DFT results

- Cu1 Hf1 In1 (P6_3mc, no. 186): SevenNet-l3i5 (machine-learned potential) (remark: doubtful: it relaxed to a cell whose proportions differ from the given one's by over 8%) atomic volume 18.6 Å³ per atom